Within DFT-PBEsol, a (0 0 1)-oriented FePt3Ga surface (C2/c) (6.6 Å thick) is found to have a density of electronic states g(E) within roughly 0.2 eV on either side of the Fermi level of 0.664 states/eV per atom and a largest on-site spin moment of 3.170 μB.